First-principles data

We ran a model fitted to full electron-phonon transport (PBEsol, on bands fitted to HSE06's) on MgS in F-43m (carriers: both) and found that its highest direction-averaged electron power factor (PF), modelled by a fit to full matrix elements is 3.4 μW/(cm K²).
We ran a model fitted to full electron-phonon transport (PBEsol, on bands fitted to HSE06's) on Cd$_3$BeS$_4$ in I$\bar{4}$2m and found that its highest direction-averaged electron power factor (PF), modelled by a fit to full matrix elements is 4.0 μW/(cm K²).
When Cs2BaBr4 in I-42d is calculated with a model fitted to full electron-phonon transport (PBEsol, on bands fitted to HSE06's), the highest direction-averaged electron power factor (PF), modelled by a fit to full matrix elements is 1.5 μW/(cm K²).
We ran a model fitted to full electron-phonon transport (PBEsol, on bands fitted to HSE06's, with spin-orbit coupling) on BaAu$_2$S$_2$ in I4$_1$/amd and found that its highest direction-averaged electron power factor (PF), modelled by a fit to full matrix elements is 7.1 μW/(cm K²).